Q: What does HSE give for Sc on Al's site in GaAlSb2 (P-4m2) (an ordered alloy)?
A: The minimum Sc–Sb interatomic distance in charge state 0 is 2.81 Å and the distance of the Sc atom from the lattice site, charge 0 is 0.03 Å.